Simulation summary

* polar o-phase (Pca21) HfO2 (001) film with 6 layers of metal ions and vacuum on both sides, polar axis c, with 1 × (O replaced by NH) on each face per 26 Å² cell, faces named by its polarization as cut: one-shot HSE06 on r2SCAN+rVV10 orbitals and geometries (remark: not checked against measurements; the film left that phase as it relaxed, and what it became depends on the search) excess energy normalised to surface area, averaged over both sides, taking the crystal and free NH3 and H2O at 0 K as zero 2.025 J/m^2, E_form referenced to monoclinic P21/c bulk and free molecular NH3 and H2O at 0 K 623.9 meV per cation
* CCCCC adsorbed on Al-terminated γ-TiAl(110): r2SCAN+rVV10//rev-vdW-DF2 (remark: the same calculation in rev-vdW-DF2 missed its lab check; the slab's lower magnetic state isn't used) E_f (vs. CH4(g), H2(g)) 7.20 eV
* pre-reaction complex of the gas-phase silylation RhCl(CO)2 + Si2H6 → Rh(SiH3)(CO)2 + SiH3Cl, singlet: ωB97X-D3(BJ) scissile Rh–Cl bond distance 2.31 Å, Rh-Cl Mayer bond order (bond broken by the reaction) 0.79, breaking Si–Si bond length 2.33 Å, Mayer bond index of the scissile Si–Si bond 0.90, distance between the Rh and Si atoms that become bonded in the reaction 2.50 Å, Mayer bond order for the rhodium–silicon bond established in the course of the reaction 0.44
* SiH3Cl/α-Al2O3(0001) adsorption system, fluorinated surface with 15.3 bridging fluorine atoms/nm², coverage 0.73 per nm², intact: RPBE-D3//r2SCAN+rVV10 (remark: not checked against measurements) adsorption energy (negative if bound) -0.25 eV
* the gas-phase dissociative ionization e⁻ + SiHEt2 → SiEt2⁺ + H + 2 e⁻: PBE0-D3(BJ)//ωB97X-D3(BJ) (remark: not checked against measurements) reaction threshold energy from thermochemistry at 0 K 10.18 eV
* H-free amorphous silicon oxycarbide with 9 at.% C (Si42C10O64 model), reaction Si-C + H2 → Si-H + H-C of one molecule with one Si-C bond, at one 1.92 Å bond picked as typical, with the attacked Si bonded to 2 O and 2 C, and the leaving C to 4 Si at angles of 100°, 110° and 113° to the bond, in the product: r2SCAN+rVV10 (remark: the glass is a bond-switching model) Si···C separation of the attacked centre and the leaving atom 3.34 Å, Si–H attack distance (target atom to the attacking atom of the molecule) 1.42 Å, distance between the attacking H of the molecule and the transferred H 3.14 Å, distance d(C–H) between the leaving and transferred atoms 1.11 Å
* unsaturated Si bond on an Si atom bonded to one Ge, one O and one Si near the interface of HfO2/SiO2 on Si0.5Ge0.5(001) with the in-plane lattice constant of Si, 0.6 Å into the Si0.5Ge0.5 from interface 1, the upper (001) face of Si0.5Ge0.5 against SiO2: TASK (remark: one site in one model; the same calculation in HSE06 failed its lab check on Si and SiC) effective correlation energy U_eff at charge state 0 1.02 eV
* reaction AlH2* + CuCl* → AlH2Cl* + Cu* on Cu(111): rev-vdW-DF2 (remark: this method puts whole depositions too far uphill) ΔEr (each adsorbed species calculated separately) -0.39 eV
* reaction Ru(dmpd)2* + H* → Ru(dmpd)* + Hdmpd* on Ru(10-15), Hdmpd: 2,4-dimethyl-1,3-pentadiene, dmpd: 2,4-dimethylpentadienyl: r2SCAN+rVV10//rev-vdW-DF2 (remark: this method puts whole depositions too far uphill) ΔEr (each adsorbed species calculated separately) -1.75 eV
* a-In–Ga–Zn–O with cation ratio In:Ga:Zn = 2:3:1, O atom (bonded to 2 In and 1 Ga at 1.87 to 2.21 Å), defect-free, quenched sample 2: DFT (r2SCAN) (remark: such values missed their lab check; a learned potential made the glass) C_Q (e²qQ/h) of ¹⁷O 3.96 MHz, asymmetry parameter η of the electric field gradient tensor 0.26
* (0001)-oriented NbSi2–Cl–NbSi2 sandwich with C40-structure leads and 6.7 interlayer atoms per nm², listed from the bottom up, close-packed rows parallel: r2SCAN + Landauer transport (remark: this method missed its lab check on sharp joins of pure metals; an idealized interface; it has moments that may be an artifact) area-normalized resistance 9.46 fΩ m², mean electron reflectance 76.6 %, Landauer conductance per unit cross-sectional area 0.08094 ×10¹⁵ S/m²
* Mg at the Σ5 (210)[001] symmetric tilt grain boundary in fcc Ir, substituting on the most open Ir site, one solute atom per 0.83 nm²: DFT (r2SCAN) (remark: this method missed its lab check) E_seg vs. substitutional solute in bulk Ir (E_seg < 0: segregation favored) -0.52 eV